{"formula": "two-atom system of uncharged Na and Sb in free space", "case": "lowest-energy electronic solution found, vs. two non-interacting atoms", "xc": "scalar-relativistic Hartree-Fock", "remark": "not checked against measurements", "interaction energy (1.1 Å apart) [eV]": 65.22, "interaction energy (1.2 Å apart) [eV]": 43.38, "interaction energy (1.3 Å apart) [eV]": 29.82, "interaction energy (1.4 Å apart) [eV]": 21.18, "interaction energy (1.5 Å apart) [eV]": 15.50, "interaction energy (1.6 Å apart) [eV]": 11.47}
{"formula": "free-standing h-BN monolayer with one B vacancy and one Cu adatom, at 6% biaxial tensile strain", "case": "relaxed adsorption geometry", "xc": "r²SCAN+rVV10", "remark": "this method missed its lab check", "distance from the sheet's mid-plane [Å]": 0.47}
{"formula": "the reaction CH3CO* → CH3* + CO* on W(110)", "xc": "optB88-vdW//rev-vdW-DF2", "remark": "the same calculation in rev-vdW-DF2 missed its lab check", "activation barrier from the adsorbed reactant [eV]": 1.51}
{"formula": "alpha-alumina", "case": "point defect C_O, q = 0, S = 1, approximate C2 symmetry", "xc": "DFT-HSE06", "remark": "such values missed their lab check; not corrected for spin contamination; values under 150 MHz may be the supercell's", "zero-field splitting D (spin-spin part only) [MHz]": 20947, "size of the zero-field splitting E (spin-spin part only) [MHz]": 116}
{"formula": "Si(100)-(2×1) with the dangling bond of every dimer atom saturated by one H", "case": "F atom (in FN; bonded to N) of reacted NF3 (split into FN (on Si) and 2 × F (on Si)), at a coverage of 0.85/nm²", "xc": "r²SCAN+rVV10", "remark": "other products may be lower", "bond length F-N [Å]": 1.47, "height above the adsorbate-free surface's top heavy atom [Å]": 1.1}
{"formula": "BHCl₂(ads) → BHCl(ads) + Cl(ads) on the Co(0001) surface", "xc": "harmonic transition-state theory on optB88-vdW//rev-vdW-DF2", "remark": "the same calculation in rev-vdW-DF2 missed its lab check on barriers", "log10 of the forward rate constant in s⁻¹ (200 °C)": 11.6, "log10 of the forward rate constant in s⁻¹ (300 °C)": 11.8, "log10 of the forward rate constant in s⁻¹ (400 °C)": 12.0, "log10 of the backward rate constant in s⁻¹ (300 °C, per site at unit coverages)": 6.3, "log10 of the reaction probability per collision from the gas (300 °C)": 0.0}
{"formula": "hafnium tetrachloride", "sg": "P2/c", "xc": "rev-vdW-DF2", "remark": "not checked against measurements; has imaginary modes", "harmonic enthalpy of formation at 298 K (from solid Hf and Cl2 gas at 1 bar) [eV/atom]": -1.974}
{"formula": "(101) surface of α-cristobalite SiO₂ with a single-silanol density of 4.9 nm⁻²", "case": "Hf atom (in Cl2HHfS; bonded to 2 Cl and S, and to 2 O of the surface) of the adsorbed product of the step O-HfCl3* + H2S → O-HfCl2(SH)* + HCl (earlier: HfCl4 binds at O-H and loses Cl as HCl), at a coverage of 0.61/nm²", "xc": "r²SCAN ΔSCF on r²SCAN+rVV10 geometries", "remark": "not checked against measurements; the product may have lower forms; less sure for a transition metal in a compound", "core-level Hf 4f7/2 binding-energy shift (relative to Hf bonded to 4 Cl in gaseous HfCl4) [eV]": -1.29, "initial-state part of the Hf 4f7/2 shift (relative to Hf bonded to 4 Cl in gaseous HfCl4) [eV]": -0.61, "final-state (screening) part of the Hf 4f7/2 shift (relative to Hf bonded to 4 Cl in gaseous HfCl4) [eV]": -0.68}
{"formula": "amorphous InGaZnO4 (cooled at 270 K/ps)", "case": "Zn atom (bonded to 4 O; 3.76 Å from the defect) at an O vacancy holding one H (charge -1; as H on metal; the missing O was bonded to 2 In, 1 Ga and 1 Zn; nearest metals Zn at 1.8 Å, In at 1.8 Å, Ga at 1.9 Å, In at 2.7 Å and Ga at 3.3 Å)", "xc": "HSE06 on r²SCAN geometries", "remark": "such values missed their lab check; a learned potential made the glass; it may ionize in a larger cell; metals trap two of the electrons, and in HSE06 such forms are almost never as stable as charge +1; includes a lasting rearrangement of the glass", "quadrupole coupling C_Q of ⁶⁷Zn [MHz]": 25.7}
{"formula": "germanium", "sg": "Fd-3m", "case": "[211] tensile deformation with full transverse and shear relaxation", "xc": "DFT-r2SCAN", "transverse strain (along [01-1], at 15% tensile strain) [%]": -2.0, "transverse strain (along [01-1], at 17.5% tensile strain) [%]": -2.3, "transverse strain (along [01-1], at 20% tensile strain) [%]": -2.7, "transverse strain (along [01-1], at 22.5% tensile strain) [%]": -3.2}
{"formula": "Sc-doped tetragonal (P42/nmc) HfO₂ with Sc on 12.5% of cation sites and compensating vacancies on 3.12% of O sites", "case": "+2% biaxial strain relative to the polar phase's (001) plane, lowest-energy orientation for this phase, one Hf₂₈Sc₄O₆₂ SQS cell", "xc": "r²SCAN+rVV10", "remark": "not checked against measurements; the tetragonal cell is distorted, and is tetragonal only on average", "shortest edge of the pseudocubic cell [Å]": 5.031, "middle edge of the pseudocubic cell [Å]": 5.130, "longest edge of the pseudocubic cell [Å]": 5.309}
{"formula": "gaseous WOI3", "case": "partial pressure 10 Pa in 100 Pa of N₂", "xc": "unimolecular rate theory on r²SCAN-D4//PBE0-D3(BJ)", "remark": "the same calculation in ωB97M-V missed its lab check on main-group rates", "log10 of an upper bound on the total one-step unimolecular decomposition rate in s⁻¹ (100 °C)": -19.0, "log10 of an upper bound on the total one-step unimolecular decomposition rate in s⁻¹ (200 °C)": -11.9, "log10 of an upper bound on the total one-step unimolecular decomposition rate in s⁻¹ (300 °C)": -7.6, "log10 of an upper bound on the total one-step unimolecular decomposition rate in s⁻¹ (400 °C)": -4.6, "temperature at which an upper bound on the total one-step unimolecular decomposition rate reaches 0.01 s⁻¹ [°C]": 530}
{"formula": "pristine (100) surface of TiN", "case": "reaction C5H4N* + H2 → pyridine + H* at a full inhibitor layer of pyridine (bound by pyridine → C5H4N* + ½ H2; 4.5 per nm²), 1.78 nm² surface unit cell, gas-phase pressure of 10 Pa", "xc": "transition-state theory on optB88-vdW//r²SCAN+rVV10", "remark": "r2SCAN+rVV10 missed its lab check on layers' densities and losses", "log10 of the net rate per site in s⁻¹, ignoring competing reactions (150 °C)": -4.0, "log10 of the net rate per site in s⁻¹, ignoring competing reactions (250 °C)": -2.7, "log10 of the net rate per site in s⁻¹, ignoring competing reactions (350 °C)": -1.9, "log10 of the net rate per site in s⁻¹, ignoring competing reactions (450 °C)": -1.2}
{"formula": "the gas-phase dissociative electron attachment e⁻ + Ru(CO)(N2) → Ru(N2)⁻ + CO", "xc": "ωB97M-V//ωB97X-D3(BJ)", "remark": "not checked against measurements; spin-contaminated", "thermochemical threshold energy at 0 K [eV]": 1.39}
{"formula": "4H-SiC(0001), with one H on each top Si atom, after adsorbing 12.2 H per nm²", "case": "removal of one surface atom as SiH3(g), 0.98 nm² surface cell", "xc": "HSE06//r²SCAN+rVV10", "remark": "not checked against measurements; a rebuilt layer, which a real surface needn't reach; an upper bound; on the hexagonally stacked one of this polytype's two terraces", "removal energy (at the easiest site found, with any ligands taken from the surface) [eV]": 2.98}
{"formula": "one Ir atom on free-standing monolayer 1H-WSe2 with two neighbouring empty Se columns", "xc": "r²SCAN+rVV10", "remark": "this method missed its lab check", "binding energy (at its deepest site, against the free atom, positive if bound) [eV]": 6.62, "energy relative to bulk Ir (at its deepest site) [eV]": 0.97, "energy relative to an adatom on the pristine sheet (at its deepest site) [eV]": -4.07}